CuSr2LiO4 (P4/mmm), magnesium substituting for lithium (MgLi), 1/4 substitution by PBEsol+SOC (remark: doubtful) → net spin magnetization integrated over the cell 0.241 Bohr magnetons, largest local magnetic moment (spin contribution) 0.063 Bohr magnetons, maximum absolute local orbital moment 0.013 Bohr magnetons
Ca2SiS4 (Fddd), Na substituting for Ca, 1 in 8 by GGA-PBEsol (remark: doubtful) → net spin magnetization integrated over the cell 0.288 Bohr magnetons, largest local magnetic moment (spin contribution) 0.041 Bohr magnetons